Calculated properties

We ran PBEsol on Na₂HPS₄ in P1, No. 1 and found that its static dielectric constant is 7. When VBi₂SbO₈ in I-4, No. 82 (pressurized to 10 GPa) is calculated with PBEsol, the static dielectric constant is 39. We ran r2SCAN on Zn4Se3SF4 in P1 and found that its static dielectric constant is 6. We ran PBEsol on CsAcTeSe in R3m and found that its static dielectric constant is 12. When PbS in P21/m is calculated with r2SCAN, the static dielectric constant is 35. Experiment gives PbS (Fm-3m) a static permittivity of 172 (300 K, low frequency). When Ba₄N₂HCl in R-3m, No. 166 (same cell size and shape as Sr₄N₂HCl) is calculated with r2SCAN+D3(BJ)-ATM (remark: doubtful), the static dielectric constant is 43. We ran PBEsol on WAlScO₆ in P-31c, No. 163 and found that its static dielectric constant is 29. When PbLi₂GeS₄ in I-42m, No. 121 (-2.4% uniaxial deformation along [001]) is calculated with PBEsol, the static dielectric constant is 40.